r2SCAN+rVV10 predicts that the reaction SiH3(NiPr2) → SiH3* + NiPr2* (dissociative adsorption) on bare ZrO2(-111) in the monoclinic phase (1.33 nm² cell) (remark: charges from the smooth valence density) has a Σq_Bader over the gas-derived atoms at the TS of 0.18 e and a total Bader charge of the incoming gas-phase atoms with the products adsorbed of 0.18 e.